{"formula": "a-GaZnO (Ga:Zn = 5:1)", "case": "O atom (neighbours Ga at 1.81 Å (which has 4 O), Ga at 1.82 Å (4 O); 2.23 Å from the defect) at an O vacancy (charge +1; the missing O was bonded to 3 Ga; nearest metals Ga at 1.8 Å, Ga at 1.9 Å, Ga at 2.9 Å, Zn at 3.7 Å and Ga at 3.7 Å)", "xc": "r2SCAN", "remark": "a learned potential made the glass; this form is never the stable one in HSE06", "l = 0 component of the spin population in the atom's PAW augmentation sphere [electrons]": 0.014, "p-orbital spin population in the atom's PAW sphere [electrons]": 0.039}